Simulation summary

With RPBE, we obtain for Si substituting for Mo at the Σ3 (111)[1-10] symmetric tilt grain boundary in bcc Mo (one Si atom per 0.17 nm² of boundary, pulled along its normal at 0 K with the lateral lattice held, 30-site bicrystal 4.5 Å across at its narrowest with boundaries 14 Å apart, strain counted from the clean bicrystal's length, tension positive) (remark: not fully relaxed) a normal stress (at 12.75% strain) of 16.2 GPa, a normal stress (at 13.5% strain) of 14.6 GPa and a normal stress (at 15% strain) of 16.6 GPa.
With PBEsol, we obtain for the Σ5 (310)[001] symmetric tilt grain boundary in fcc Ag (pulled along its normal at 0 K with the lateral lattice held, 40-site bicrystal 4.1 Å across at its narrowest with boundaries 13 Å apart, 450 eV cutoff, strain counted from the clean bicrystal's length, tension positive) a normal stress (at 0% strain) of 0.7 GPa, a normal stress (at 3% strain) of 4.1 GPa, a normal stress (at 6% strain) of 6.6 GPa, a normal stress (at 9% strain) of 8.6 GPa, a normal stress (at 12% strain) of 10.3 GPa and a normal stress (at 13.5% strain) of 11.0 GPa.